| Crystal | Space group | Case | expt. | Theory | Remark | Result |
|---|---|---|---|---|---|---|
| demicheleite-(Cl) (BiSCl) | - | Bi-site Mg, sublattice concentration 1/8 | undoped BiSCl (SbSI type, Pnma): band gap = 1.89 eV | PBEsol+D3(BJ) | - | theoretical largest gap near E$_F$ 1.536 eV; theoretical highest occupied to lowest unoccupied eigenvalue gap 0.000 eV |
| Fr$_2$RbGaF$_6$ | Fm-3m | neutral F vacancy defect, cell size N$_{atoms}$ = 30 | - | hybrid DFT (HSE06) | - | theoretical largest gap near E$_F$ 5.046 eV; theoretical highest occupied to lowest unoccupied eigenvalue gap 1.527 eV; net spin magnetic moment per cell 1 μB; maximum site-projected spin moment 0.135 μB |
| Na$_2$GeS$_3$ | P2$_1$/c | S-site O (5-fold site), sublattice concentration 1/12 | - | DFT (r2SCAN) | - | theoretical largest gap near E$_F$ 3.030 eV; theoretical highest occupied to lowest unoccupied eigenvalue gap 3.030 eV |
| ZnAl4O7 | C2/c | neutral O vacancy (site 1 of 4), 48-atom cell | - | hybrid DFT (HSE06) | - | theoretical largest gap near E$_F$ 3.543 eV; theoretical highest occupied to lowest unoccupied eigenvalue gap 3.543 eV |
| Mg2Cd2STe3 | C2 | Bi substituting for Te (site 2 of 2), 1 in 12 | - | DFT (r2SCAN) | doubtful | theoretical largest gap near E$_F$ 0.840 eV |
| InAl$_5$P$_6$ | C222 | P-site S (next to 3 Al and 1 In), sublattice concentration 1/12 | - | DFT (r2SCAN) | - | theoretical largest gap near E$_F$ 1.832 eV; theoretical highest occupied to lowest unoccupied eigenvalue gap 0.000 eV |
| HfPb$_5$O$_8$ | Cccm | dopants close together | - | r2SCAN+rVV10+SOC | - | theoretical largest gap near E$_F$ 1.896 eV; theoretical highest occupied to lowest unoccupied eigenvalue gap 1.896 eV |
| hexagonal delafossite ScCuO$_2$ | - | Sc-site Cr, doped with 25% chromium | undoped ScCuO2 (phase not stated): optical gap = 3.3 eV | hybrid DFT (HSE06) | - | theoretical largest gap near E$_F$ 3.091 eV; theoretical highest occupied to lowest unoccupied eigenvalue gap 3.091 eV; net spin magnetic moment per cell 3 μB; maximum site-projected spin moment 2.710 μB |